First-principles data

gaseous cyclo[C(CH3)(SiI3)CHCHCHCH], 10 Pa in 100 Pa of N2 by unimolecular rate theory on PBE0-D3(BJ) (remark: the same calculation in ωB97M-V missed its lab check on main-group rates; faster routes may be missing) → decadic logarithm of the maximum total rate coefficient for single-step unimolecular decomposition in s⁻¹ at 100 °C -14.0, decadic logarithm of the maximum total rate coefficient for single-step unimolecular decomposition in s⁻¹ at 200 °C -6.6, decadic logarithm of the maximum total rate coefficient for single-step unimolecular decomposition in s⁻¹ at 300 °C -1.9, decadic logarithm of the maximum total rate coefficient for single-step unimolecular decomposition in s⁻¹ at 400 °C 1.5, temperature at which the upper bound on the total single-step unimolecular decomposition rate constant reaches 0.01 s⁻¹ 295 °C